crystal	space group	case	method	remark	result
Cs2BeVF6	Pmc21	-	r2SCAN+U	-	density 3.87 g/cm³; energy above competing phases 47 meV/atom
In₂Ca₄N	I4₁/amd, #141	-	GGA-PBE	-	energy of formation -0.66 eV/atom
BePd₂Co₂	I4/mmm, #139	-	r²SCAN	-	net moment 0.00 μB/atom
Li₂Cs₂SiO₄	P1̄, #2	-	r²SCAN	-	net moment 0.00 μB/atom
BiTmBa₂O₆	R3̄, #148	-	GGA-PBE	4f moments left out	net moment 0.00 μB/atom
Mn₄O₆H₃Br₂	R3m, #160	-	GGA-PBE	-	largest atomic moment 3.99 μB; magnetisation 0.42 T; lead of parallel spins over the best other order -72 meV per magnetic atom
Zn₆Pm	I4/mmm, #139	-	r²SCAN	-	density 7.73 g/cm³; states at Fermi level 0.326 per eV per atom
tapiolite ferrous tantalate	-	-	PBEsol+DMFT at 600 K, paramagnetic	-	largest instantaneous local moment along one axis by DMFT 3.87 μB; paramagnet's largest lasting local moment along one axis by DMFT 3.8 μB; gap of the paramagnet by DMFT 1.8 eV
NiTa2O6	P42/mnm	-	r2SCAN+U	-	density 8.41 g/cm³; energy above competing phases -35 meV/atom
HfOI	Pmmn	-	r2SCAN+rVV10	-	net moment 0.00 μB/atom
RuMnO₄	I4₁md, #109	element: Mn	PBEsol+U+V (U and V by linear response)	-	largest moment of an atom by PBEsol+U+V 2.77 μB
aragonite-type barium carbonate	-	-	r²SCAN	-	electronic permittivity by r2SCAN 2.69